DFT results

We ran optB88-vdW//rev-vdW-DF2 on the reaction RuO4* → RuO3* + O* on Ru(10-15) precovered with 8.9 CO per nm² (1.35 nm² cell) (remark: the same calculation in rev-vdW-DF2 missed its lab check on clean surfaces' barriers; the layer rearranges into a higher form than its reference, and a lower one may exist; the barrier may be too high, as the path starts above the reactants' lowest state; the search may have missed a lower arrangement of the layer; the saddle is mainly another motion than the bond's breaking) and found that its activation energy from the adsorbed reactant is 0.52 eV.

When a Hf atom (bonded to 6 O at 1.99 to 2.22 Å; 2.4 Å from the defect's centre; 1.7 Å into the amorphous HfO2 from the interface) at an O vacancy (charge +2; 0.1 Å into the amorphous Al2O3 from the interface) in a stack of amorphous HfO2 film on amorphous Al2O3 is calculated with PBEsol ΔSCF on HSE06 geometries (remark: atoms' shifts narrowly missed their lab check; one small model of the interface; includes a wider rearrangement of the stack; atoms move off their sites; a lower structure may be missing; the frozen core made Hf's shifts 21% too large in test molecules), the Hf 4f core-level shift (CLS) referenced to the same atom in the defect-free cell is 0.32 eV, the Hf 4f binding-energy shift excluding final-state screening, vs. the same atom with no defect is 0.32 eV and the Hf 4f chemical shift due to final-state effects, relative to the same atom in the defect-free system is 0.00 eV.

When aqueous-phase Si–O bond scission by H3PO4 + H3O⁺ in the SiO2 model cluster Si(OSiH3)F2-OSiH3 (associative reaction path, 1 M etchant as a preformed complex, 3 added explicit waters) is calculated with ωB97M-V/SMD//B3LYP-D4 (remark: this method missed its lab check), the free energy of the pre-reaction complex with respect to the isolated reactants at 25 °C is 31.9 kJ mol⁻¹, the ΔG_TS1 relative to the sum of the isolated reactants (Si–O bond making, T = 25 °C) is 60.6 kJ mol⁻¹, the free energy of intermediate 2 (an adduct) with respect to the isolated reactants at 25 °C is 56.0 kJ mol⁻¹, the Int3 adduct free energy vs. free reactants (25 °C) is 65.7 kJ mol⁻¹ and the free energy of the third transition state (Si-O bond breaking) with respect to the isolated reactants at 25 °C is 69.9 kJ mol⁻¹.

We ran PBEsol ΔSCF on r2SCAN+rVV10 geometries on a Cl atom (bonded to Hf, and to 3 Ta of the surface; one of 2 alike) of intact adsorbed HfCl4 on pristine Ta(110) (0.81 nm⁻² coverage) (remark: not checked against measurements; partly dissociated, with a bond stretched by over 18%) and found that its Cl 2p3/2 binding energy shift relative to Cl bonded to Hf in gas-phase HfCl4 (work function of the adsorbate-free surface added) is -1.31 eV.

When GaAlAs2 (P-4m2) with a substitutional S concentration of 3.4×10²⁰/cm³ (1.56% of As lattice sites) (long-range-ordered alloy, regularly spaced neutral dopants, constrained to the pristine r2SCAN cell, no SO coupling) is calculated with TASK on r2SCAN geometries (remark: not checked against measurements), the rms electron–defect scattering matrix element of the dopant multiplied by supercell volume Ω, for q = 1.11 Å⁻¹ at 0.00 eV from the conduction band edge is 140 eV Å³.

When the reaction Zn(CH3)2(g) → ZnCH3* + CH3* (dissociative adsorption; ZnCH3 goes to the As atom and CH3 to the In atom) at two bonded surface atoms (bare In and bare As) on bare InAs(110) (slab model with a 1.57 nm² lateral cell) is calculated with r2SCAN+rVV10, the q_Bader of the reacting As atom at the TS is -0.88 e, the q_Bader of the reacting In atom at the TS is 0.91 e, the q_Bader of the reacting Zn atom at the TS is 0.68 e and the q_Bader of the reacting C atom at the TS is -0.41 e.

We ran rev-vdW-DF2//r2SCAN+rVV10 on the reaction 1/2 O2(g) → O(surface) on initially bare Si0.5Ge0.5(100), with buckled dimers (p(2×2)), after adsorbing 0.8 O per nm² (1.23 nm² cell) (remark: r2SCAN+rVV10 missed its lab check on metals; a rebuilt layer, which a real surface needn't reach; one random arrangement of the alloy) and found that its mean ΔE_rxn from zero up to this coverage is -3.67 eV.

When P21/c HfO2 with 3.12% of the cations replaced by Ca and 3.12% by W (0 GPa, Hf30CaWO64 quasirandom supercell, single configuration) is calculated with DFT-r2SCAN (remark: not checked against measurements), the ΔE relative to the polar Pca2_1 phase is -54.8 meV per formula unit.

When Ta(CH3OH)(CH3O)2N* → Ta(CH3O)2N* + CH3OH* on the N-terminated ε-TaN(10-11) surface is calculated with harmonic transition-state theory on rev-vdW-DF2 (remark: this method missed its lab check on barriers; the barrier may be too low, as DFT didn't follow the whole path), the log10 k_f(200 °C) in s⁻¹ is 10.3, the log10 k_f(300 °C) in s⁻¹ is 10.8, the log10 k_f(400 °C) in s⁻¹ is 11.2 and the log10 of the reverse rate constant in s⁻¹ at 300 °C, per site at unit coverages is 5.4.

When the band of the O-H stretch of weakly hydrogen-bonded OH bonded to two Hf (the higher in wavenumber of 2 such; one mode per cell) at the reacting site after the step O-H* + (O)2HfCl2* → (O)3HfCl* + HCl (earlier: HfCl4 binds at O-H and loses Cl as HCl, then the grafted group loses Cl as HCl to another O-H; one surface proton had also moved) on hydroxylated (001)-oriented monoclinic HfO2 surface with 7.6 × 10¹⁴ bridging OH/cm² (computational cell 1.1 nm² in area) is calculated with rev-vdW-DF2 (remark: not checked against measurements; the product may have lower forms), the surface-normal component of the infrared intensity per cell is 21 km/mol.

When Al replacing Ga neighboring Ca replacing Ga in α-GaN (charge +1, spin 1, about C1 symmetry, nucleus: Ga with 4 N at 1.93 to 1.96 Å, 1.96 Å from the atom with the most spin) is calculated with DD-PBE0 on HSE06 geometries (remark: the isotropic part lacks core polarization), the ⁶⁹Ga isotropic hyperfine coupling is -48.4 MHz and the ⁶⁹Ga anisotropic hyperfine parameter b (A∥ = a + 2b) is 1.17 MHz.

When the reaction B-C + CH3OH → B-OCH3 + H-C of one molecule with one B-C bond in amorphous SiBCN with 8% H (modelled as Si28B24N54C8H10) (at one 1.53 Å bond picked for a low transition state, with the attacked B bonded to 2 N and 1 C, and the leaving C to 2 B and 2 Si at angles of 86°, 113° and 129° to the bond, at the transition state) is calculated with r2SCAN+rVV10 (remark: the glass is a bond-switching model), the ν_imag (rest of the glass frozen) is 1303 cm^-1, the B···C separation of the attacked centre and the leaving atom is 1.65 Å, the distance between the attacked B and the O of the molecule is 1.62 Å, the r(O_mol···H_transferred) is 1.23 Å and the C(leaving)–H(transferred) distance is 1.44 Å.